Calculated properties

Task: estimate the DFT (PBE) result for Nb_Ta (site 1 of 2) in Ta3Ti2C5 (C2/m) (16.7% Nb doping).
Answer: density of states within about 0.4 eV of the Fermi level 0.300 states/eV per atom

Q: What does DFT (r2SCAN) give for Al substituting for Cd in cubic perovskite CsCdF3 (Pm-3m) (25% Al)?
A: The calculated widest gap near the Fermi level is 3.744 eV and the calculated gap between filled and empty levels is 0.000 eV.

Task: estimate the DFT (PBE) result for Ni3Te2 (P21/m).
Answer: formation energy -0.2 eV per atom

Q: What does DFT (PBE) give for Cd_In (next to 3 As and 1 P) in In3P2As (P3m1) (site fraction 1/12)?
A: The substitution energy is 0.8 eV.